formula, symmetry, system, functional, remark, result
tetragonal Sr2HfSnO6, #87, -, r²SCAN, doubtful, mh* (harmonic average over directions) 1.940 m_0
tetragonal Cd2PbSe3, #119, -, GGA-PBE, doubtful, mh* (harmonic average over directions) 1.062 m_0
chalcopyrite MgSiN2, -, +1% uniaxial strain along [001], SCAN, doubtful: the differences between the cells may be largely numerical noise or rounding, mh* (harmonic average over directions) 1.496 m_0
monoclinic YScInN3, #12, -, MS2, doubtful, mh* (harmonic average over directions) 0.512 m_0
rhombohedral GaS, #160, "+3.6% uniaxial strain along [0001], other dimensions held", PBEsol+D3(BJ), -, mh* (harmonic average over directions) 0.411 m_0; total energy per atom referenced to zero strain 3.651 meV/atom; tension-positive uniaxial stress 1.383 GPa
rhombohedral ordered Cd0.5Zn0.5Sn0.5Ge0.5O3, #146, +5.4% shear strain between [0001] and [1-100], GGA-PBE, doubtful, mh* (harmonic average over directions) 2.362 m_0
trigonal Mg2GeO4, #164, -, GGA-PBEsol, -, mh* (harmonic average over directions) 4.243 m_0
InGaO3, R32, -0.5% biaxial strain in the (11-20) plane, optB88-vdW, doubtful, mh* (harmonic average over directions) 2.175 m_0